Simulation summary

At the DFT (PBEsol) level, Ti₅ZrN₆ (C2/m) shows a bulk modulus B0 of 288 GPa.

According to MACE-MPA-0 (machine-learned potential), CsKBi2O6 (Fm-3m) has a bulk modulus B0 of 68 GPa.

At the MACE-MPA-0 (machine-learned potential) level, Ni₄Pd (R-3m) shows a bulk modulus B0 of 203 GPa.

According to PET-OMat-S (machine-learned potential), MoWC (P2₁2₁2) has a bulk modulus B0 of 307 GPa.

At the PET-MAD-S 1.6 (machine-learned potential) level, W₂InLiO₆ (Fm-3m) shows a bulk modulus B0 of 219 GPa.

At the SevenNet-0+D3(BJ) (machine-learned potential) level, Ga₂InAlO₆ (R3) shows a bulk modulus B0 of 193 GPa.

At the PBE+D3(BJ) level, ZrHf₂S₆ (C2/m) shows a bulk modulus B0 of 39 GPa.

At the r2SCAN meta-GGA level, FeTa₃ (Fm-3m) shows a bulk modulus B0 of 216 GPa.

According to PET-OMat-S (machine-learned potential), Al₃Ni₃Zr₂Hf (Amm2) has a bulk modulus B0 of 133 GPa.

At the DFT (PBEsol) level, rock salt tin monotelluride shows a bulk modulus B0 of 47 GPa. When it is measured, the bulk modulus is 44.7 GPa (cubic, single crystal, 150 K, from single-crystal elastic constants).

According to SevenNet-l3i5 (machine-learned potential), ZnMg₅Si₂O₁₀ (C2/m) has a bulk modulus B0 of 139 GPa.

At the PET-OMat-S (machine-learned potential) level, InZn₃Se₃S (P4/mmm) shows a bulk modulus B0 of 62 GPa.

At the PET-OMAD-S (machine-learned potential) level, Zn₂HgCd₂Se₄S (Cm) shows a bulk modulus B0 of 57 GPa.

According to MACE-MPA-0 (machine-learned potential), LaYNb2O8 (C2) has a bulk modulus B0 of 120 GPa.

At the SevenNet-l3i5 (machine-learned potential) level, YNbO4 (P21) shows a bulk modulus B0 of 139 GPa.

At the DFT (PBEsol) level, ZnMg₃Se₃S (P4/mmm) shows a bulk modulus B0 of 72 GPa.

At the CHGNet 0.3.0 (machine-learned potential) level, CoNiZr2O6 (R3) shows a bulk modulus B0 of 111 GPa.

According to DFT (PBE), Mg₂CaAsN (C2/m) has a bulk modulus B0 of 47 GPa.

At the Stillinger-Weber (force field) level, Cd₂TeSe (P-4m2) shows a bulk modulus B0 of 47 GPa.

At the PET-OMat-S (machine-learned potential) level, NiIrCoRuSi₈ (Pmm2) shows a bulk modulus B0 of 160 GPa.

According to PET-MAD-S 1.6 (machine-learned potential), Pt₃Li₂SN₈ (R-3m) has a bulk modulus B0 of 154 GPa.

At the DFT (PBEsol) level, Ge₄SnSiN₈ (Pm) shows a bulk modulus B0 of 178 GPa.

According to PET-OMat-S (machine-learned potential), TiNiGe2 (Pmn21) has a bulk modulus B0 of 112 GPa.

According to PET-OMat-S (machine-learned potential), zinc blende gallium(III) antimonide has a bulk modulus B0 of 46 GPa. Experiment gives it a bulk modulus of 56.35 GPa (cubic, 298 K).

At the PET-OMat-S (machine-learned potential) level, ZrHfN₂ (Pmmn) shows a bulk modulus B0 of 237 GPa.

At the EAM (force field) level, Co3Fe (Pm-3m) shows a bulk modulus B0 of 161 GPa.

At the PET-OMat-S (machine-learned potential) level, Co₂SbAsS₂ (P2₁) shows a bulk modulus B0 of 124 GPa.

At the DFT (PBE) level, AlGa₂InSb₃As (Cm) shows a bulk modulus B0 of 45 GPa.

According to PET-OMAD-S (machine-learned potential), SnGe₂CSi₈ (P1) has a bulk modulus B0 of 88 GPa.

At the PET-OMat-S (machine-learned potential) level, NiPtGeSi (Pmn2₁) shows a bulk modulus B0 of 147 GPa.

At the DFT (PBEsol) level, CuLi₃ (Pm-3m) shows a bulk modulus B0 of 28 GPa.

At the MACE-MPA-0 (machine-learned potential) level, La4Al3GaO12 (R-3) shows a bulk modulus B0 of 185 GPa.